- La6GaSb2 in P-62m, (10-10) surface, 7.4 Å film: HISS (remark: doubtful: it includes the strain energy of another functional's geometry) surface energy per unit area 0.85 J/m2
- monoclinic In2HfCl2Br4 in C2/m, (110) slab, 11.7 Å slab: r2SCAN surface energy per unit area 0.04 J/m2
- CrTi2ZrN4 in R3m, (11-20) surface, 7.6 Å film: PBEsol surface energy per unit area 2.74 J/m2
- tetragonal RhPd3 in I4/mmm, (100) slab, 3.9 Å slab: PET-OMat-S (machine-learned potential) surface energy per unit area 1.65 J/m2
- V2Pt in I4/mmm, (001) surface, 11.8 Å film: r2SCAN surface energy per unit area 3.46 J/m2
- BeZn3Se4 in R3m, (11-20) surface, 5.8 Å film: PET-OMat-S (machine-learned potential) surface energy per unit area 0.32 J/m2
- tetragonal TiPdAu in I4mm, (110) slab, 9.4 Å slab: PBEsol surface energy per unit area 1.66 J/m2
- monoclinic Ag4ZnIn2 in C2/m, (100) slab, 17.4 Å slab: r2SCAN surface energy per unit area 0.75 J/m2
- PdNi4 in C2/m, (001) surface, 10.6 Å film: PBEsol surface energy per unit area 2.77 J/m2
- tetragonal Sr4Mg5La in P4/mmm, (101) slab, 12.0 Å slab: PBEsol surface energy per unit area 0.70 J/m2
- monoclinic Sn2Ge3Se4Te in Cm, (010) slab, 8.2 Å slab: PBEsol surface energy per unit area 0.31 J/m2
- LaSc5Al4 in P4/mmm, (110) surface, 9.5 Å film: rev-vdW-DF2 (remark: doubtful: it includes the strain energy of another functional's geometry) surface energy per unit area 1.36 J/m2
- tetragonal V2MoAu in P4/mmm, (110) slab, 11.0 Å slab: r²SCAN+D3(BJ)+SOC surface energy per unit area 2.69 J/m2
- Hf2Ir in I4/mmm, (100) surface, 6.5 Å film: r2SCAN surface energy per unit area 2.53 J/m2
- cubic Mg2AuAg in Fm-3m, (110) slab, 9.2 Å slab: r²SCAN+SOC (remark: doubtful: it includes the strain energy of another functional's geometry) surface energy per unit area 0.97 J/m2
- cubic RuPtZnAl in F-43m, (110) slab, 17.0 Å slab: rev-vdW-DF2 (remark: doubtful: it includes the strain energy of another functional's geometry) surface energy per unit area 2.14 J/m2